DFT results

crystal & symmetry & system & method & remark & result \\
\hline
Zn$_2$Au$_2$LaBa & P-3m1 & - & vdW-DF-cx & - & density of states N(E) averaged over approximately E$_F$ ± 0.4 eV 0.721 states/eV per atom \\
Ni$_2$Ti$_2$GeSi(110) & Pmc2$_1$ & 9.7 Å slab & DFT-HSE06 & doubtful: it includes the strain energy of another functional's geometry & specific surface energy 2.8 J/m² \\
MgY2Cu2 & P4/mbm & neutral Y interstitial, 30-atom cell, from the pure elements & r2SCAN+D3(BJ)-ATM & doubtful & formation enthalpy 1.9 eV \\
Al$_2$ScB$_6$ & P6/mmm & - & r2SCAN+D3(BJ) & - & density of states N(E) averaged over approximately E$_F$ ± 0.4 eV 0.149 states/eV per atom \\